Calculated properties

optB88-vdW//rev-vdW-DF2 run on the reaction CH2C(O)CHC(CH2)O* → CH2C(O)CHC(CH)O* + H* on Ru(0001) precovered with 3.9 CO per nm², 1.02 nm² cell (remark: the same calculation in rev-vdW-DF2 missed its lab check on clean surfaces' barriers) finished: activation barrier from the adsorbed reactant = 1.11 eV, reverse activation barrier from the separately adsorbed products = 0.64 eV, energy of the transition state less that on the clean surface, both relative to the gas = 0.26 eV
optB88-vdW//rev-vdW-DF2 run on reaction (Cp)* → cyclo[CCHCHCHCH]* + H* on Rh(111) precovered with 9.9 O per nm², 1.01 nm² surface supercell (remark: the same calculation in rev-vdW-DF2 missed its lab check on clean surfaces' barriers; the layer rearranges into a higher form than its reference, and a lower one may exist; the search may have missed a lower arrangement of the layer) finished: activation barrier from the adsorbed reactant = 1.58 eV, reverse activation barrier from the separately adsorbed products = 0.32 eV, energy of the transition state less that on the clean surface, both relative to the gas = 1.70 eV
rev-vdW-DF2 run on reaction MoH(Cp)* → MoH* + (Cp)* on Mo(110) (remark: this method missed its lab check) finished: activation barrier from the adsorbed reactant = 0.41 eV
r2SCAN+rVV10//rev-vdW-DF2 run on the reaction P2* → 2 P* on Si-terminated TaSi2(10-12) (remark: the same calculation in rev-vdW-DF2 missed its lab check; the surface itself rearranges) finished: activation barrier from the adsorbed reactant = 0.73 eV